1. hydroxylated wz-ZnO(0001) (5.6 μ-OH nm⁻²), surface O atom (bonded to Zn, and to Si of the adsorbate; accepting an H bond from O; 0.6 Å above the adsorbate-free surface's top heavy atom) beside reacted SiH2I2 (split into SiH2 (on O) and 2 × I (on Zn)), areal coverage of 0.92 per square nanometer: r²SCAN+rVV10 (remark: the slab has an unscreened polarization field; other products may be lower) O-Zn bond distance 1.97 angstrom, r(O_surf–Si_ads) 1.59 angstrom, H···acceptor distance of the hydrogen bond accepted from O 1.66 angstrom